Calculated properties

TaZn₃ in No. 221 by G₀W₀@r2SCAN -> inelastic lifetime τ of 2 eV electrons in the G0W0 approximation 11.8 fs, λ_IMFP of electrons at an energy of 2 eV (G0W0) 5.8 nm, λ_IMFP of electrons at an energy of 5 eV (G0W0) 1.5 nm, quasihole lifetime at 2 eV from one-shot GW 4.4 fs, inelastic scattering length of holes at 2 eV in the G0W0 approximation 3.2 nm
IrTe₂ in No. 164 by G₀W₀@r2SCAN -> inelastic lifetime τ of 2 eV electrons in the G0W0 approximation 13.6 fs, λ_IMFP of electrons at an energy of 2 eV (G0W0) 7.6 nm, λ_IMFP of electrons at an energy of 5 eV (G0W0) 2.2 nm, quasihole lifetime at 2 eV from one-shot GW 3.6 fs, inelastic scattering length of holes at 2 eV in the G0W0 approximation 1.1 nm
RuBe₄ in No. 63 by G₀W₀@r2SCAN -> inelastic lifetime τ of 2 eV electrons in the G0W0 approximation 6.4 fs, λ_IMFP of electrons at an energy of 2 eV (G0W0) 4.1 nm, λ_IMFP of electrons at an energy of 5 eV (G0W0) 1.2 nm, quasihole lifetime at 2 eV from one-shot GW 8.6 fs, inelastic scattering length of holes at 2 eV in the G0W0 approximation 2.3 nm
Ti₂Ge in No. 194, start: r²SCAN by G₀W₀@r2SCAN -> inelastic lifetime τ of 2 eV electrons in the G0W0 approximation 4.6 fs, λ_IMFP of electrons at an energy of 2 eV (G0W0) 1.0 nm, quasihole lifetime at 2 eV from one-shot GW 4.9 fs, inelastic scattering length of holes at 2 eV in the G0W0 approximation 1.3 nm, λ_IMFP of electrons at an energy of 5 eV (G0W0) 0.4 nm
Sn4As3 in R3m by G₀W₀@r2SCAN -> inelastic lifetime τ of 2 eV electrons in the G0W0 approximation 13.7 fs, λ_IMFP of electrons at an energy of 2 eV (G0W0) 9.9 nm, λ_IMFP of electrons at an energy of 5 eV (G0W0) 1.43 nm, quasihole lifetime at 2 eV from one-shot GW 11.9 fs, inelastic scattering length of holes at 2 eV in the G0W0 approximation 7.4 nm
AcPt2In4 in Pnma by G₀W₀@r2SCAN -> inelastic lifetime τ of 2 eV electrons in the G0W0 approximation 14.7 fs, λ_IMFP of electrons at an energy of 2 eV (G0W0) 4.6 nm, λ_IMFP of electrons at an energy of 5 eV (G0W0) 0.99 nm, quasihole lifetime at 2 eV from one-shot GW 8.1 fs, inelastic scattering length of holes at 2 eV in the G0W0 approximation 2.4 nm
PdAu3 in I4/mmm by G₀W₀@r2SCAN -> inelastic lifetime τ of 2 eV electrons in the G0W0 approximation 13.1 fs, λ_IMFP of electrons at an energy of 2 eV (G0W0) 18.8 nm, λ_IMFP of electrons at an energy of 5 eV (G0W0) 3.5 nm, quasihole lifetime at 2 eV from one-shot GW 5.6 fs, inelastic scattering length of holes at 2 eV in the G0W0 approximation 1.5 nm
SrCu2Ga in R-3m by G₀W₀@r2SCAN -> inelastic lifetime τ of 2 eV electrons in the G0W0 approximation 4.6 fs, λ_IMFP of electrons at an energy of 2 eV (G0W0) 3.1 nm, λ_IMFP of electrons at an energy of 5 eV (G0W0) 0.9 nm, quasihole lifetime at 2 eV from one-shot GW 6.5 fs, inelastic scattering length of holes at 2 eV in the G0W0 approximation 3.4 nm
Ta₄MoC₄ in No. 87 by G₀W₀@r2SCAN -> inelastic lifetime τ of 2 eV electrons in the G0W0 approximation 12.0 fs, λ_IMFP of electrons at an energy of 2 eV (G0W0) 4.5 nm, λ_IMFP of electrons at an energy of 5 eV (G0W0) 0.8 nm, quasihole lifetime at 2 eV from one-shot GW 8.9 fs, inelastic scattering length of holes at 2 eV in the G0W0 approximation 3.5 nm
YZr₄N₅ in No. 87, start: r²SCAN by G₀W₀@r2SCAN -> inelastic lifetime τ of 2 eV electrons in the G0W0 approximation 6.3 fs, λ_IMFP of electrons at an energy of 2 eV (G0W0) 4.08 nm, quasihole lifetime at 2 eV from one-shot GW 5.9 fs, inelastic scattering length of holes at 2 eV in the G0W0 approximation 4.8 nm, λ_IMFP of electrons at an energy of 5 eV (G0W0) 0.8 nm
WMo3 in Fm-3m by G₀W₀@r2SCAN -> inelastic lifetime τ of 2 eV electrons in the G0W0 approximation 12.3 fs, λ_IMFP of electrons at an energy of 2 eV (G0W0) 6.1 nm, λ_IMFP of electrons at an energy of 5 eV (G0W0) 1.6 nm, quasihole lifetime at 2 eV from one-shot GW 14.6 fs, inelastic scattering length of holes at 2 eV in the G0W0 approximation 7.5 nm
Nb₂Ga₃ in No. 43 by G₀W₀@r2SCAN -> inelastic lifetime τ of 2 eV electrons in the G0W0 approximation 5.3 fs, λ_IMFP of electrons at an energy of 2 eV (G0W0) 1.2 nm, λ_IMFP of electrons at an energy of 5 eV (G0W0) 0.6 nm, quasihole lifetime at 2 eV from one-shot GW 8.8 fs, inelastic scattering length of holes at 2 eV in the G0W0 approximation 1.8 nm